DFT results

r2SCAN run on Ba1 Sr6 (P-1) finished: elastic stiffness constant C24 = 0.4 GPa, elastic stiffness constant C25 = -4.0 GPa, elastic stiffness constant C26 = -1.4 GPa, elastic stiffness constant C34 = -1.2 GPa, elastic stiffness constant C35 = 4.8 GPa, elastic stiffness constant C36 = 1.4 GPa
r2SCAN run on As1 Au3 Ba1 (I4mm) finished: interband ε2 at 3 eV = 13, interband ε2 at 5 eV = 5.0
r2SCAN run on double perovskite NaLa2RuO6 finished: electron effective mass mn* (density of states) = 4.3 m_e, effective conduction band density of states (300 K) = 2.3e+20 per cm³, separation between the lowest conduction band and the next one of the same spin = 0.10 eV, mh* = 5.7 m_e, mdh* = 5.4 m_e, NV (300 K) = 3.1e+20 per cm³
r2SCAN run on Ba1 Bi4 Rh6 (P-6m2) finished: formation energy from the elements = -0.21 eV atom⁻¹